We ran PET-OMat-S (machine-learned potential) on PdNi$_{6}$Al (P4/mmm) (+1.6% biaxial strain in the (001) plane) and found that its V/N is 11.7 Å^3/atom.
We ran PBE on WCo$_{7}$ (Pmm2) (+1% biaxial strain in the (100) plane) and found that its maximum first-shell bond length around cobalt is 2.663 Å and its (100) out-of-plane strain is -0.796 %.
When Sr$_{2}$IrPdO$_{6}$ (I4/m) (on the lattice of Sr2IrNiO6) is calculated with optB88-vdW, the total magnetic moment per atom is 0.17 μB per atom.
When HgCo$_{2}$O$_{3}$ (Cm) is calculated with PBE, the electronic DOS in a window of about ±0.4 eV centered on the Fermi energy is 0.678 states/eV per atom and the largest atomic spin magnetic moment is 2.649 Bohr magnetons.
We ran r2SCAN on InPS$_{4}$ (I$\bar{4}$) and found that its unit-cell parameter a is 5.753 Å, its c is 9.046 Å, its theoretical density is 3.039 g/cm^3, its average distance from each atom to its closest neighbor is 2.124 Å, its shortest S–X distance (X in the first shell) is 2.049 Å and its maximum first-shell bond length around sulfur is 2.049 Å. In experiments on it, a = 5.59 Å (tetragonal) and the density is 3.177 g/cm³ (tetragonal, calculated from X-ray cell).
We ran HSE06@PBE on In$_{2}$AlGaS$_{6}$ (P$\bar{6}$m2) and found that its calculated energy gap is 1.30 eV.
When NiRu (P4/mmm) is calculated with WC+SOC, the electronic DOS in a window of about ±0.2 eV centered on the Fermi energy is 1.315 states/eV per atom and the average Fermi velocity is 3.803 10⁵ m/s.
When CuAl$_{4}$ (Ccce) (at 7.5 GPa) is calculated with PBEsol, the unit-cell parameter a is 5.372 Å, the b-axis length is 10.60 Å, the c is 5.373 Å, the theoretical density is 3.723 g/cm^3, the average distance from each atom to its closest neighbor is 2.386 Å and the shortest Al–X distance (X in the first shell) is 2.386 Å.